Computed values

DFT-PBEsol predicts that ZnCd5Te6 in P31m has a volume of 32.8 A^3/atom.
DFT-PBE predicts that Pb2ZrTaO6 in P4/mmm has a volume of 14.2 A^3/atom.
PBE0 predicts that TlScF4 in P4/mmm (under uniaxial strain of +3% in the [001] direction, other dimensions fixed) has a calculated Eg^dir of 6.672 eV.
DFT-PBE predicts that zinc-blende beryllium sulfide (-2% uniaxial strain parallel to [001]) has a static relative permittivity of 7.3.
DFT-PBEsol predicts that PbZrO3 in P4mm (-2% biaxial strain in the (001) plane) has a calculated bandgap energy of 2.10 eV.
PET-OMat-S (machine-learned potential) predicts that MgNi4S8 in R-3m has a formation energy from the elements of -0.38 eV per atom.
DFT (LDA) gives PbHfH6 in C2/m a volume of 8.2 A^3/atom.
GFN1-xTB (tight binding) gives ordered Ge0.25Si0.75 in P-4m2 (ε_biax = -4.5% in the (001) plane, all other strains zero) a strain-induced change in total energy of 60.36 meV atom⁻¹ and an average in-plane stress (σxx + σyy)/2 (tensile > 0) of -10.68 GPa.
PBE+D3 gives indium bismuthide in Fm-3m a N(E) within ~0.2 eV of EF of 0.665 states/eV per atom and a mean Fermi velocity ⟨vF⟩ of 10.55 10⁵ m/s.
PBEsol+D3(BJ) predicts that AlB3N4 in P-43m has a volume of 6.9 A^3/atom.
DFT-PBEsol gives InAlSe3 in C2/m (+3% uniaxial strain parallel to [100]) a volume of 24.2 A^3/atom.
HSEsol predicts that La4MgOS6 in P63mc has a calculated bandgap energy of 3.77 eV.
PBE+D3(BJ) gives t-selenium (biaxially strained by +2.4% in the (11-20) plane) a strain-induced change in total energy of 6.186 meV atom⁻¹ and an average in-plane stress (σxx + σyy)/2 (tensile > 0) of 1.689 GPa.
PBE+U gives Sr2NiGe2O7 in P21212 a formation energy from the elements of -2.47 eV per atom.
DFT (r2SCAN) gives BaSrAsCl in P4/mmm a compression modulus of 37 GPa.
DFT-PBEsol gives lithium oxide in Pn-3m a lowest zone-center optical phonon frequency (negative if imaginary) of -75.50 cm⁻¹.
DFT-PBE predicts that ordered Hf0.5Ti0.5Si2 in Amm2 (+1.2% shear, axes [010] and [100]) has an average distance from each atom to its closest neighbor of 2.527 Å, a d_min(Ti–first shell) of 2.600 Å and a longest center-to-vertex distance in the Ti coordination polyhedron of 2.803 Å.
In the lab, unstrained HfO2 (monoclinic, P21/c) shows a band gap of 5.8 eV. DFT-PBE gives monoclinic HfO2 in P21/c (+1.8% shear strain between [001] and [010]) a calculated bandgap energy of 4.03 eV.
DFT-PBEsol gives Na2CdSnTe4 in I-42m a formation energy from the elements of -0.49 eV per atom.
hybrid DFT (HSE06) gives ScCu2GaO4 in P-3m1 (under uniaxial strain of +1.6% in the [0001] direction, other dimensions fixed) a calculated Eg^dir of 3.537 eV.
DFT-PBEsol predicts that HfMoSi in F-43m has a N(E) within ~0.2 eV of EF of 0.803 states/eV per atom and a mean Fermi velocity ⟨vF⟩ of 2.392 10⁵ m/s.
DFT-PBE gives a sheet of BiSbI6 (-2% uniaxial strain along a shortest lattice vector) an ionisation energy of 6.31 eV.
DFT (LDA) predicts that Ga5AlN5As in Cm has a N(E) within ~0.4 eV of EF of 0.051 states/eV per atom.
PET-OMat-S+D3(BJ) (machine-learned potential) predicts that t-barium tetrafluorostannate (+3% uniaxial strain parallel to [110]) has a volume of 17.5 A^3/atom.
DFT-PBEsol predicts that SnCdSi2O6 in C2/c has a static relative permittivity of 13.7.
GFN1-xTB (tight binding) gives ordered AlP0.4As0.6 in R3m a c44 of 27.47 GPa.
PET-MAD-S 1.6 (machine-learned potential) predicts that Pb3CGe2 in Cm has a compression modulus of 52 GPa.
PET-OMat-S (machine-learned potential) gives Ga3As2N5 in I-4m2 a lowest zone-center optical phonon frequency (negative if imaginary) of -249.5 cm⁻¹.
DFT-PBEsol predicts that GeSi2O6 in C222 (-1.5% uniaxial strain parallel to [001]) has a longest center-to-vertex distance in the Si coordination polyhedron of 1.619 Å and a mean strain normal to the load axis of 0.650 %.
DFT (LDA) predicts that TaWMo2Se8 in Pmm2 (+1.12% shear strain between [100] and [001]) (remark: doubtful) has a N(E) within ~0.4 eV of EF of 0.268 states/eV per atom.
SevenNet-l3i5 (machine-learned potential) gives CrN in I4/mmm (-1% biaxial strain in the (001) plane) a strain-induced change in total energy of 0.238 meV atom⁻¹ and an average in-plane stress (σxx + σyy)/2 (tensile > 0) of -0.537 GPa.
DFT-PBEsol predicts that In2GaAlSe6 in P-6m2 has a volumetric mass density of 5.469 g/cm3, an average distance from each atom to its closest neighbor of 2.565 Å, an a-axis length of 4.171 Å, a unit cell dimension c of 16.13 Å and a Se-site bond distance averaged over the first neighbor shell of 2.602 Å.